compound	case	method	remark	result
SiO2(101) (α-cristobalite, single SiOH: 4.9 nm⁻²)	O atom (in C6H20HfN3O3Sn; bonded to H, Sn and Hf) of the adsorbed product of the step Sn-O-H* + Hf(NMe2)4 → Sn-O-Hf(NMe2)3* + HNMe2 (earlier: SnCl4 binds at O-H and loses Cl as HCl, then H2O replaces the grafted group's Cl with OH, releasing HCl (three times)), coverage = 0.61/nm2	r²SCAN ΔSCF on r²SCAN+rVV10 geometries	not checked against measurements; the product may have lower forms	ΔBE(O 1s) vs. gas-phase H2O (reference O bonded to 2 H) -2.18 eV; O 1s initial-state shift vs. O bound to 2 H in H2O(g) 0.58 eV; electronic relaxation part of the oxygen 1s XPS shift, referenced to O attached to 2 H in H2O vapour -2.76 eV
(111) surface of iridium with 25% of its fcc hollows occupied by oxygen in a 2×2 superstructure	O atom (in CO; bonded to C) of reacted Mo(CO)6 (split into C5MoO5 (on Ir and O) and CO (on Ir)), coverage = 0.98/nm2	PBEsol ΔSCF on r²SCAN+rVV10 geometries	not checked against measurements; other products may be lower	chemical shift ΔEb of the O 1s photoelectron line against C-bonded O in Mo hexacarbonyl vapour, on adding the substrate's work function before adsorption -3.69 eV
reduced-density amorphous InGaZnO4 (ρ = 5.24 g cm⁻³)	O atom (neighbours Zn at 2.08 Å (which has 4 O), In at 2.16 Å (5 O), In at 2.17 Å (3 O), In at 2.28 Å (6 O); 3.81 Å from the defect) at an O vacancy holding one H (charge -1; as H on metal; the missing O was bonded to 2 In, 1 Ga and 1 Zn; nearest metals Zn at 1.8 Å, Ga at 1.9 Å, In at 2.0 Å, In at 2.6 Å and In at 3.8 Å)	HSE06 ΔSCF on r²SCAN geometries	not checked against measurements; a learned potential made the glass; it may ionize in a larger cell; metals trap two of the electrons, and in HSE06 such forms are almost never as stable as charge +1; without the cell's charged background, about 0.2 eV higher per unit of positive charge	ΔBE(O 1s) relative to the O mean in the defect-free film -0.91 eV
amorphous Al2O3 sandwiched between TiN(001) electrodes with 5.2 additional O atoms/nm²	O atom (bonded to 1 H at 1.00 Å and 3 Al at 1.91 to 2.09 Å; bonded to the added H; 3.5 Å into the amorphous Al2O3 from the electrode's outer plane) at interstitial H (2.5 Å into the amorphous Al2O3 from the electrode's outer plane) in a stack	LAK ΔSCF on r²SCAN geometries	atoms' shifts narrowly missed their lab check; one small model of the interface; the stack has a lower, rebuilt form	ΔBE (O 1s, same atom, with defect minus without) 2.37 eV
HfO2/Si(001)	O atom (bonded to 3 Hf at 2.02 to 2.18 Å; 3.6 Å from the defect's centre; 3.0 Å into the amorphous HfO2 from the interface) at an O vacancy (charge 0; 0.9 Å into the amorphous HfO2 from the interface) in a stack	PBEsol ΔSCF on HSE06 geometries	atoms' shifts narrowly missed their lab check; one small model of the interface	ΔBE(O 1s) vs. the interior mean of defect-free amorphous HfO2 0.02 eV; initial-state component of the O 1s binding-energy shift, referenced to the average peak position inside the pristine a-HfO2 0.15 eV; O 1s final-state shift, referenced to the mean peak position in the interior of the pristine amorphous HfO2 -0.13 eV
beta-Si3N4	(Al_{Si}–O_{N}) defect complex, charge 0, on the N site with 3 Si at 1.73 Å, atom: O with 2 Si at 1.74 Å and 1 Al at 1.89 Å, part of the defect	r²SCAN ΔSCF	such values missed their lab check	O 1s core-level shift with respect to O_N in the +1 charge state -0.95 eV; O 1s BE shift due to initial-state effects, relative to the O-on-N defect at q = +1 -1.15 eV; final-state contribution to the O 1s core-level shift relative to O on the N site in charge state +1 0.20 eV
amorphous mixed oxide of indium, gallium and zinc in the atomic proportions 1:4:1	O atom (neighbours Ga at 1.86 Å (which has 5 O), Ga at 1.93 Å (4 O), Ga at 1.99 Å (4 O), Zn at 2.38 Å (5 O); 2.2 Å from the defect) at an O vacancy holding one H (charge +1; as H on metal; the missing O was bonded to 3 Ga; nearest metals Ga at 1.8 Å, Ga at 2.0 Å, Ga at 2.2 Å, Ga at 3.1 Å and Zn at 3.1 Å)	r²SCAN ΔSCF	not checked against measurements; a learned potential made the glass; without the cell's charged background, about 0.2 eV higher per unit of positive charge	ΔBE(O 1s) relative to the O mean in the defect-free film 1.00 eV
amorphous mixed oxide of indium, gallium and zinc in the atomic proportions 4:2:3	O atom (neighbours Zn at 2.09 Å (which has 4 O), In at 2.16 Å (5 O), In at 2.17 Å (6 O), In at 2.22 Å (5 O); 2.58 Å from the defect) at an O vacancy holding one H (charge +1; as H on metal; the missing O was bonded to 3 In and 1 Zn; nearest metals In at 2.1 Å, In at 2.3 Å, Zn at 2.4 Å, In at 2.7 Å and Zn at 3.1 Å)	HSE06 ΔSCF on r²SCAN geometries	not checked against measurements; a learned potential made the glass; without the cell's charged background, about 0.2 eV higher per unit of positive charge	ΔBE(O 1s) relative to the O mean in the defect-free film -0.17 eV
amorphous SiO2 on amorphous InGaZnO4	O atom (bonded to 1 H at 0.97 Å, 1 Zn at 2.13 Å and 2 In at 2.25 to 2.29 Å; bonded to the added H; 2.4 Å into the amorphous InGaZnO4 from the interface) at a Ga vacancy with added H (charge 0; 2.8 Å into the amorphous InGaZnO4 from the interface) in a stack	HSE06 ΔSCF	atoms' shifts narrowly missed their lab check; one small model of the interface; includes a wider rearrangement of the stack	ΔBE (O 1s, same atom, with defect minus without) 1.29 eV
amorphous HfO2 on amorphous Al2O3	O atom (bonded to 3 Hf at 1.97 to 2.17 Å; 2.1 Å from the defect's centre; 2.2 Å into the amorphous HfO2 from the interface) at an O vacancy (charge 0; 4.1 Å into the amorphous HfO2 from the interface) in a stack	HSE06 ΔSCF	atoms' shifts narrowly missed their lab check; one small model of the interface	ΔBE(O 1s) vs. the interior mean of defect-free amorphous HfO2 0.38 eV
amorphous GaZnO_x (Ga/Zn = 5/1)	O atom (neighbours Ga at 1.86 Å (which has 5 O), Ga at 1.89 Å (5 O), Zn at 1.98 Å (5 O); 3.01 Å from the defect) at interstitial H (charge -1; as H on metal; nearest metals Ga at 1.6 Å, Ga at 2.4 Å, Ga at 2.9 Å, Ga at 3.0 Å and Zn at 3.1 Å)	HSE06 ΔSCF on r²SCAN geometries	not checked against measurements; a learned potential made the glass; usually not the lowest form at this charge; without the cell's charged background, about 0.2 eV higher per unit of positive charge	ΔBE(O 1s) relative to the O mean in the defect-free film -0.65 eV
amorphous In-Ga oxide (In:Ga = 3:1)	O atom (of a hydroxyl; neighbours In at 2.23 Å (which has 6 O), In at 2.25 Å (6 O), In at 2.36 Å (6 O); H at 0.989 Å; 0.99 Å from the defect) at interstitial H (charge +1; as a hydroxyl; nearest metals In at 2.6 Å, In at 2.7 Å, In at 2.8 Å, In at 2.9 Å and In at 3.0 Å)	HSE06 ΔSCF on r²SCAN geometries	a learned potential made the glass; includes a lasting rearrangement of the glass; without the cell's charged background, about 0.2 eV higher per unit of positive charge	ΔBE(O 1s) relative to the O mean in the defect-free film 1.17 eV